Computed values

Compound; Symmetry; Case; Functional; Remark; Result
extra hydrogen atom in an interstitial position near the boundary between Al2O3 (amorphous) and WSe2 (monolayer); -; 0.4 Å into the monolayer WSe2 from interface 2, bonded to 1 O at charge +1, bonded to 1 Al at charge -1, Fermi level at the VBM of monolayer WSe2, against H2 molecules; r2SCAN+rVV10; "one site in one model; its depth differs with its charge; not checked against measurements"; defect formation energy E_f for q = -1 2.19 eV
hydroxylated (010)-oriented β-Ga2O3 surface with 5.8 × 10¹⁴ terminal and 5.8 × 10¹⁴ bridging OH per cm²; -; "band of the bend of OH bonded to two Ga (mixed with the Ga-O stretch of OH bonded to Ga; the 6th highest in wavenumber of 6 such; 2 modes per cell), 1.4 nm² per periodic cell"; DFT (PBEsol); such values missed their lab check in r2SCAN+rVV10; intensity-weighted band center in the harmonic approximation 817 cm^-1
(1-102)-oriented α-phase Al2O3 (initially adsorbate-free) with 2 Cl substituted per O removed, at 0.8 O removed per nm²; -; 1.22 nm² slab cell; r2SCAN+rVV10; -; "Q_Bader (mean, before modification) of surface Al that ends up bonded to 1 added Cl 2.58 e; ⟨q_Bader⟩ after modification, surface Al coordinated by 1 added Cl 2.57 e; mean Al–O back-bond length before modification, for back bonds that stay intact, surface Al bonded to 1 of the added Cl 1.880 angstrom; mean Al–O back-bond length after modification, intact back bonds of surface Al bonded to 1 added Cl 1.913 angstrom"
Si3N4 (amorphous, surface NH2: 4.3 nm⁻², surface NH: 4.3 nm⁻²); -; band of the N-H stretch of NH bonded to two Si (one mode per cell) at the reacting site before the step N-H* + SiMe3(NMe2) → N-SiMe3* + HNMe2, 1.2 nm² per periodic cell; DFT (PBEsol); "not checked against measurements; one small patch, and a learned potential made the glass; rough, from few k-points"; IR band intensity per simulation cell (sum over both field directions parallel to the surface) 0.3 km/mol
hexagonal tantalum(III) nitride; P-6m2, hexagonal; iodine trapped by the nitrogen vacancy, 6 Ta and 8 N around the iodine atom; r2SCAN meta-GGA; "not checked against measurements; the small cell strains the interstitial, raising its energy; the small cell strains the trapped impurity, raising its energy"; "interstitial I–vacancy binding energy without zero-point correction (positive = attractive) 8.40 eV; vacancy trapping energy of interstitial iodine with zero-point correction (positive when trapping is favorable) 8.40 eV"
hydroxylated monoclinic HfO2(001), with 7.6 bridging OH per nm², then modified (OH replaced by Cl: 5.7 per nm²); -; recoil ejection of HfCl from the surface, 13.77 eV recoil along the outward surface normal applied to HfCl as a unit, bridging ligands included, 4 Hf-O, 1 Hf-Cl and 1 Cl-Hf surface bonds, Hf 2.52 Å beneath the topmost atom, 1.06 nm² supercell, T = 0 K, single MD trajectory, fragment taken as the kicked atoms with any ligands carried along, less any that detached; r2SCAN molecular dynamics; may be off, as the trajectory didn't conserve energy well; "restoring force acting on the outgoing fragment, t = 247.3 fs 2.01 eV/Å; restoring force acting on the outgoing fragment, t = 414.84 fs -0.84 eV/Å; restoring force acting on the outgoing fragment, t = 575.34 fs -0.06 eV/Å"
CHNH* → CNH* + H* on η2-CuAl(001) (Al/Cu-terminated, axis convention b < c < a); -; -; rev-vdW-DF2; not checked against measurements; ΔrE for separately adsorbed species 1.14 eV
antipolar orthorhombic (Pbca) Hf0.75Zr0.25O2 with Y on 12.5% of the cation sites and compensating vacancies on 3.12% of the O sites; -; stress-free, one quasi-random Hf21Zr7Y4O62 cell; HSE06 on r2SCAN+rVV10 geometries; not checked against measurements; "energy of the highest filled state with respect to the polar Pca2_1 phase's, with the anions as the alignment reference -0.07 eV; CBM relative to the polar Pca21 phase's CBM, anion-aligned -0.06 eV"
reaction Al(C2H5)3* → Al(C2H5)2* + C2H5* on Al-terminated γ-TiAl(110) precovered with 17.5 Al per nm²; -; slab cell with a surface area of 1.37 nm²; rev-vdW-DF2; "this method missed its lab check on clean surfaces' barriers; no saddle was found on the path"; "Ea along the proposed path (from the adsorbed reactant) 0.07 eV; Ea,app along the proposed path (gas-phase reactant as reference) -1.02 eV; adsorbate-induced change in the proposed pathway's maximum energy with respect to the clean surface (gas reference) 0.11 eV"
the reaction AlCl2F* → AlClF* + Cl* on Al-terminated Ni2Al3(10-11); -; -; r2SCAN+rVV10//rev-vdW-DF2; this method puts whole depositions too far uphill; ΔrE for separately adsorbed species 0.19 eV
amorphous In-Zn-O with In:Zn = 5:1; -; "O atom (bonded to 1 In and 3 Zn; 3.13 Å from the defect) at an O vacancy holding two H (charge +2; as one H on metal and a hydroxyl; the missing O was bonded to 2 In and 1 Zn; nearest metals Zn at 1.9 Å, In at 2.3 Å, In at 2.5 Å, Zn at 2.7 Å and In at 3.4 Å)"; LAK on r2SCAN geometries; "such values missed their lab check; a learned potential made the glass"; ¹⁷O C_Q 0.39 MHz
amorphous In-Ga-O with In:Ga = 1:2; -; O atom (neighbours Ga at 1.82 Å (which has 4 O), Ga at 2.07 Å (6 O), In at 2.12 Å (6 O)), pristine structure from quench run 2, 1 eV line broadening, absolute energy scale set by the measured peak of ZnO; r2SCAN with half a core hole; "such values missed their lab check; a learned potential made the glass"; "leading-edge position of the O K-edge XAS at σ_abs = 0.25 Mb 531.93 eV; O K-edge absorption centroid position in the 528–548 eV window 538.85 eV; O K-edge NEXAFS peak position (1st of 3) 533.5 eV; absorption peak position E_peak at the O K edge (peak 2 of 3) 535.7 eV; O K-edge absorption peak energy (3rd of 3 peaks) 540.4 eV"